Calculated properties

Task: estimate the optB88-vdW//rev-vdW-DF2 result for CH3CHCH adsorbed on Al-terminated Al3Ta(110) (remark: the same calculation in rev-vdW-DF2 missed its lab check).
Answer: formation energy (against CH4(g) and H2(g)) 2.53 eV

Task: estimate the r2SCAN+rVV10 with HSE06 band edges result for a B interstitial defect in zinc blende indium(III) antimonide (F-43m) (atoms exchanged with reservoirs of the pure elements) (remark: an unsure finite-size correction; a lower state may be missing; not checked against measurements).
Answer: formation energy with Fermi level in mid gap 3.37 eV and most stable charge with Fermi level in mid gap 1 e

Task: estimate the DFT (r2SCAN) result for a near-interface Sb_Si defect on a Si DB site (three N neighbors) in the SiO2/Si3N4 stack (within non-crystalline Si3N4, 6.8 Å from interface no. 1) (remark: one site in one model; one charge is only metastable; the glass itself may hold the carrier; the same calculation in HSE06 missed its lab check).
Answer: transition level above valence band of amorphous Si3N4 (+1/0) -0.30 eV

Q: What does DFT (r2SCAN) give for an In atom (with a share of the trapped electrons; neighbours O at 2.10, 2.17, 2.20, 2.22 and 2.28 Å; nearest metal In at 2.94 Å; 3.91 Å from the defect) at interstitial H (charge -1; as a hydroxyl; nearest metals In at 2.6 Å, Zn at 2.7 Å, In at 2.7 Å, In at 2.7 Å and Zn at 2.8 Å) in amorphous In-Zn oxide (In:Zn = 2:1) (remark: a learned potential made the glass; it may ionize in a larger cell; metals trap two of the electrons, and in HSE06 such forms are almost never as stable as charge +1)?
A: The gain of s electrons in the atom's sphere (relative to the same atom without the defect) is 0.06.